We ran r²SCAN+rVV10//rev-vdW-DF2 on Ru(acac)3 adsorbed on Al-precovered Ru(0001) (13.2 Al/nm²) (1.59 nm² cell, acac: acetylacetonate) (remark: the same calculation in rev-vdW-DF2 missed its lab check on clean surfaces; the search may have missed a lower arrangement of the layer) and found that its energy of adsorption (negative = exothermic) is -0.69 eV.
We ran HSE06-D3//r²SCAN+rVV10 on 1,2,4-triazole adsorbed on hydroxylated monoclinic ZrO2(-111), with 4.5 bridging OH per nm² (coverage 0.75 per nm², intact) (remark: not checked against measurements) and found that its adsorption energy, defined as E(adsorbate/surface) − E(surface) − E(free adsorbate) is -1.50 eV.
We ran rev-vdW-DF2//r²SCAN+rVV10 on NH3 on (2×1) Si0.5Ge0.5(100) with the dimer dangling bonds saturated by chlorine, one Cl per dimer atom (coverage 0.82 per nm², intact) (remark: not checked against measurements; one random arrangement of the alloy) and found that its adsorption energy, defined as E(adsorbate/surface) − E(surface) − E(free adsorbate) is -0.48 eV.
We ran r²SCAN+rVV10//rev-vdW-DF2 on C2H2 adsorbed on Mo(110) (remark: the same calculation in rev-vdW-DF2 missed its lab check) and found that its energy of adsorption (negative = exothermic) is -4.46 eV and its formation energy relative to CH4(g) and H2(g) is 0.44 eV.